TaTiCo6 [P4/mmm] was studied in PET-OMat-S (machine-learned potential), where its formation enthalpy equals -0.25 eV/atom. Within DFT-PBEsol, ZrHfSiN [R3m] is found to have a formation enthalpy of -1.20 eV/atom. Within SevenNet-l3i5 (machine-learned potential), Lu2InGaO6 [P-3m1] is found to have a formation enthalpy of -2.43 eV/atom. Within rVV10, MoSTe [R3m] is found to have a formation enthalpy of -0.52 eV/atom. Ti2S3Te [P3m1] was studied in PBE+D3(BJ), where its formation enthalpy equals -1.10 eV/atom. Within DFT-PBE, Ti2Ru2CN [I-4m2] (remark: doubtful: it includes the strain energy of another functional's geometry) is found to have a formation enthalpy of -0.39 eV/atom. Within DFT-r2SCAN, Hf2GeO6 [Immm] (remark: doubtful: it includes the strain energy of another functional's geometry) is found to have a formation enthalpy of -2.77 eV/atom. SrZrZn6Ge3 [P-6] was studied in DFT-PBEsol, where its formation enthalpy equals -0.29 eV/atom. TiRuO3 [Cc] was studied in DFT-r2SCAN, where its formation enthalpy equals -2.27 eV/atom. Within PBE+U, CsNiBO3 [P212121] is found to have a formation enthalpy of -2.09 eV/atom. Ba2RuSnO6 [P4/mmm] was studied in SCAN (remark: doubtful: it includes the strain energy of another functional's geometry), where its formation enthalpy equals -2.24 eV/atom. InB5N6 [R32] was studied in PET-MAD-S 1.6 (machine-learned potential) (remark: doubtful: it includes the strain energy of another functional's geometry), where its formation enthalpy equals -0.83 eV/atom. Within PBE+D3, In4TeSe2S [P3m1] is found to have a formation enthalpy of -0.51 eV/atom. V3Cu3AlO8 [C2/m] was studied in PBE+U, where its formation enthalpy equals -1.66 eV/atom. δ′-NbN [P63/mmc] was studied in DFT-r2SCAN, where its formation enthalpy equals -1.36 eV/atom. Experiment gives NbN (phase not stated) a formation enthalpy of -59 kcal/mol (298 K). Within DFT-PBE, KLiTa2O6 [R32] is found to have a formation enthalpy of -2.68 eV/atom. LaVO3 (lanthanum vanadite) [Imma] was studied in DFT-PBE (remark: doubtful: it includes the strain energy of another functional's geometry), where its formation enthalpy equals -2.93 eV/atom. NiAuCu2Sn4 [P3m1] was studied in SevenNet-l3i5 (machine-learned potential), where its formation enthalpy equals -0.12 eV/atom. Within DFT-PBE, LiNd2AgSb4 [P-4m2] is found to have a formation enthalpy of -0.78 eV/atom. InAl2GaAs3Sb [P1] (P1 ordering, 58% unlike pairs) was studied in r2SCAN+D3(BJ) (remark: doubtful: it includes the strain energy of another functional's geometry), where its formation enthalpy equals -0.40 eV/atom. HfTi2N3 [I4/mmm] was studied in PW91 (remark: doubtful: it includes the strain energy of another functional's geometry), where its formation enthalpy equals -1.77 eV/atom. CdZnSn2O6 [R3] was studied in DFT-PBE, where its formation enthalpy equals -1.46 eV/atom. HfTa3Si3Ge [Pm] was studied in MACE-MPA-0 (machine-learned potential), where its formation enthalpy equals -0.45 eV/atom. Within PBE+D3(BJ), BiInSe2Te [R3m] is found to have a formation enthalpy of -0.35 eV/atom. Within DFT-PBEsol, BaSn [Cmcm] is found to have a formation enthalpy of -0.74 eV/atom. GaAl2B3N6 [P3m1] was studied in rev-vdW-DF2, where its formation enthalpy equals -0.44 eV/atom. HfMoN2 [P4/mmm] was studied in DFT-PBEsol, where its formation enthalpy equals -1.12 eV/atom. Co3Ni5B4 [Amm2] was studied in DFT-PBE, where its formation enthalpy equals -0.23 eV/atom. Within PET-MAD-S 1.6 (machine-learned potential), AgCuTa2S6 [Cmmm] is found to have a formation enthalpy of -0.50 eV/atom. Within PET-MAD-S 1.6+D3(BJ) (machine-learned potential), YGa2N3 [P3m1] is found to have a formation enthalpy of -0.90 eV/atom. Within PET-OMat-S (machine-learned potential), In2YAlN4 [Pm] is found to have a formation enthalpy of -0.62 eV/atom. LiO (lithium peroxide) [P42/mmc] was studied in DFT-PBE (remark: doubtful: it includes the strain energy of another functional's geometry), where its formation enthalpy equals -1.12 eV/atom. Measurements on Li2O2 (P63/mmc) find a formation enthalpy of -151.7 kcal/mol, or -1.645 eV/atom (298 K).